Simulation summary

Crystal; Case; Method; Formation energy [eV]
Se2 Te1; Va_Se^× center in a sheet, 36-atom simulation cell, Se-rich chemical potentials; PBEsol; 0.8